DFT results

We ran our DFT code (PBEsol) on GaN: GaN with 1 C, 1 Ga and 1 O added, and 2 N removed, in charge state +1, structure 3b8e4f and found that its energy difference ΔE with respect to the starting configuration is 0.12 eV.

We ran VASP (PBEsol with hybrid band edges) on ZnTe–3% CdTe solid solution with 10^20.2 cm⁻³ As doping, grown at 1000 °C (anion share 0.25) and found that its log₁₀(p/cm⁻³) is 20.01, its log₁₀ of the concentration of compensating charges in cm⁻³ is 19.69 and its supersaturation (μ − μ_sat) is 0.312 eV.

We ran our DFT code (LDA) on BaRuO3 on BO2-ended BaZrO3 at −2% strain, with Ca in its skin and found that its electron Schottky barrier is 1.74 eV.

We ran r²SCAN+rVV10 on NiLa2I(0001) (P6_3/mmc, hexagonal) (spin polarization neglected) and found that its surface energy σ is 0.49 J/m2.

We ran DFT-r2SCAN on EuNiSb (P63/mmc) and found that its magnetic moment is 2.19 μ_B/atom.

When Ta2SiB2(010) (Cmmm, orthorhombic) (alternate slab termination) is calculated with r²SCAN+rVV10, the surface energy σ is 2.35 J/m2.

When InRh2Th2 (P4/mbm, tetragonal) is calculated with DFT-PBE, the ΔHf is -0.86 eV/atom.

We ran DFT-r2SCAN on Hf3Mo2C4 (C2/m) and found that its mass per unit volume is 11.22 g/cm³, its atomisation energy per atom is 7.47 eV/atom and its DOS(EF) is 0.402 per eV per atom.

When CuPbI3 (P3m1, trigonal) (orbitals: Cu I Pb) is calculated with r²SCAN+rVV10, the computed energy gap of a single layer in vacuum is 1.15 eV.

When KCu5S3 (Cmcm) is calculated with DFT-r2SCAN, the computed energy gap is 0.23 eV.

When beryllium-doped GaAs with a dopant concentration of 10^17 cm⁻³, annealed at 550 °C after growth at 650 °C, an anion share of 0.4 and a hydrogen partial pressure of 10^−1 bar is calculated with VASP (PBEsol with hybrid band edges) (remark: in holes, at the solubility limit), the log₁₀ of the upper limit on doping in cm⁻³ is 19.50.

When PtNiAs (P4/nmm, tetragonal) is calculated with DFT-r2SCAN, the ΔHf is -0.16 eV/atom.